Calculations on Sc2RhCuIn4 (Amm2) with r2SCAN meta-GGA yield a real part of the dielectric constant at a wavelength of 633 nm of -0.99 and an Im(ε) at 633 nm of 16.

With r2SCAN meta-GGA, we obtain for Gd4Al4O11 (No. 1) a nearest-neighbour bond length d(Al–O) of 1.89 Å and a nearest-neighbour bond length d(Gd–O) of 2.29 Å.